Computed values

Task: estimate the DD-PBE0 on HSE06 geometries result for a B–N defect pair (B_N–N_B) in h-boron nitride (space group P63/mmc, No. 194) (at the measured lattice, charge +1, spin 1/2, about Cs symmetry).
Answer: net spin on all the B atoms 0.05 electrons and net spin on all the N atoms 0.95 electrons